Computed values

ScHfN (space group P3m1), neutral vacant hafnium site, relative to the pure elements, supercell of 27 atoms
functional: DFT-HSE06
remark: doubtful: it includes the strain energy of another functional's geometry
formation energy E_f: 3.20 eV

Pd3CuGa2 (space group P4/mmm)
functional: DFT (LDA)
remark: doubtful
density of states within about 0.2 eV of the Fermi energy: 0.420 states/eV per atom

Y5CN4 (space group R-3m)
functional: DFT-r2SCAN
formation energy: -1.60 eV atom⁻¹

V5Sn (space group Cmmm)
functional: DFT (LDA)
density of states within about 0.4 eV of the Fermi energy: 0.996 states/eV per atom

Bi4Se4TeS (space group C2/m)
functional: rev-vdW-DF2
formation energy: -0.35 eV atom⁻¹

TiPd2Au4 (space group C2/m), Mo substituting for Ti, 1 in 4
functional: optB88-vdW
remark: doubtful: it includes the strain energy of another functional's geometry
substitution energy E_sub: 2.39 eV

Ti5Sb(010) slab (space group Cmmm), film thickness 13.0 Å
functional: SCAN+rVV10
density of states within about 0.2 eV of the Fermi energy: 1.456 states/eV per atom

infinite-layer SrCuO2, substitutional arsenic on the oxygen site, 1 in every 16 substituted
functional: DFT-PBEsol
density of states within about 0.4 eV of the Fermi energy: 0.196 states/eV per atom

BaNiCu2(11-20) slab (space group R-3m), film thickness 6.2 Å
functional: DFT-HSE06
E_vac − EF: 2.91 eV

BaLaNi2As2 (space group P-3m1)
functional: DFT-HSE06
calculated VBM–CBM gap: 0.00 eV

CaAgCu4 (space group F-43m)
functional: HSE03
density of states within about 0.4 eV of the Fermi energy: 0.338 states/eV per atom

Ti3Cu2AgS8 (space group R-3m)
functional: PET-MAD-S 1.6 (machine-learned potential)
single-crystal elastic constant C44: 20.37 GPa
highest Γ-point phonon frequency of the simulation cell: 366.6 1/cm
mixing enthalpy with respect to R-3m Ti3Cu3S8 and R-3m Ti3Ag3S8: 3.858 meV/atom
ν (Hill average): 0.347
polycrystalline P-wave velocity: 5.567 km s⁻¹
polycrystalline transverse sound velocity: 2.696 km s⁻¹